DFT results

HgCd2S3 (space group P63mc) was studied in GGA-PBE, where its density equals 5.467 g/cm³, its mean distance to the nearest neighbour equals 2.576 Å, its lattice constant a equals 4.213 Å, its lattice constant c equals 20.62 Å and its mean distance from the Cd site to its 4 nearest neighbours equals 2.573 Å.
SiSI2 (space group C2/m) was studied in rVV10, where its density equals 4.041 g/cm³, its mean distance to the nearest neighbour equals 2.442 Å, its lattice constant a equals 14.90 Å, its lattice constant b equals 3.647 Å, its lattice constant c equals 10.97 Å and its β of the conventional cell equals 120.0 °.
SnHf3O8 (space group Pmm2) was studied in GGA-PBEsol, where its density equals 9.733 g/cm³, its mean distance to the nearest neighbour equals 2.040 Å, its lattice constant a equals 3.548 Å, its lattice constant b equals 7.178 Å, its lattice constant c equals 5.239 Å and its mean distance from the Sn site to its 4 nearest neighbours equals 2.041 Å.
Al2GeSiO7 (space group Cm) was studied in GGA-PBE, where its density equals 3.734 g/cm³, its mean distance to the nearest neighbour equals 1.714 Å, its lattice constant a equals 6.431 Å, its lattice constant b equals 7.890 Å, its lattice constant c equals 4.969 Å and its β of the conventional cell equals 109.8 °.